Calculated properties

| Formula | System | Functional | Remark | Result |
|---|---|---|---|---|
| bond scission in adsorbed SiN(CH$_{3}$)$_{2}$ yielding N(CH$_{3}$)$_{2}$* + Si* on the Co/Si termination of CoSi$_{2}$(110) | - | r2SCAN+rVV10//rev-vdW-DF2 | not checked against measurements | reaction energy relative to isolated adsorbed species, without coadsorbate interactions 0.09 eV |
| elementary step CH$_{3}$CCH$_{2}$* → CH$_{2}$CCH$_{2}$* + H* at the Hf/N-terminated (100) surface of HfN | - | r2SCAN+rVV10//rev-vdW-DF2 | not checked against measurements | reaction energy relative to isolated adsorbed species, without coadsorbate interactions -0.39 eV |
| reaction Ni(Cp)* → Ni(cyclo[CCHCHCHCH])* + H* on Si-terminated NiSi2(111) precovered with 15.6 Ni per nm² | 1.15 nm² of surface per periodic cell | rev-vdW-DF2 | this method puts whole depositions too far uphill | reaction energy relative to isolated adsorbed species, without coadsorbate interactions 0.79 eV |
| 2×2 adatom structure of clean Si(111) | reaction PH2C(CH3)3(g) → PH2* + C(CH3)3* (dissociative adsorption; PH2 goes to the Si rest atom and C(CH3)3 to the Si adatom) at an adatom and the nearest rest atom (bare Si and bare Si), cell cross-section 1.54 nm² parallel to the surface | r2SCAN+rVV10 | not checked against measurements | energy of the product relative to the separated reactants -2.47 eV |
| reaction CH* → C* + H* on Si-terminated tetragonal WSi2(112) precovered with 12.1 O per nm² | 1.24 nm² of surface per periodic cell | optB88-vdW//rev-vdW-DF2 | not checked against measurements; the surface itself rearranges; the layer rearranges into a higher form than its reference, and a lower one may exist; may include a further rebuilding of the surface | reaction energy relative to isolated adsorbed species, without coadsorbate interactions 0.71 eV |
| CH$_{3}$CH(CH$_{3}$)CH$_{3}$* dissociating to CH$_{3}$CH(CH$_{2}$)CH$_{3}$* + H* on Al/Cu-terminated η2-CuAl(001) (b < c < a) | - | RPBE//rev-vdW-DF2 | not checked against measurements | reaction energy relative to isolated adsorbed species, without coadsorbate interactions 0.20 eV |
| otherwise clean Si(111)-2×2 with adatoms | reaction F* + H* → HF(g) (recombinative desorption) at an adatom and the nearest rest atom (Ge-F and Ge-H), 1.54 nm² cell | rev-vdW-DF2//r2SCAN+rVV10 | not checked against measurements | overall reaction energy, products separated 1.09 eV; energy of reaction to the adsorbed products (desorption not included) 1.35 eV; energy of desorption of the gaseous product -0.26 eV |
| Rh(C$_{2}$H$_{4}$)$_{2}$* dissociation to Rh(C$_{2}$H$_{4}$)* and C$_{2}$H$_{4}$* on Al–Rh-terminated RhAl(110) with an adlayer of 11.9 Al atoms nm⁻² | 1.01 nm² of surface per periodic cell | RPBE//rev-vdW-DF2 | this method puts whole depositions too far uphill | reaction energy relative to isolated adsorbed species, without coadsorbate interactions -0.70 eV |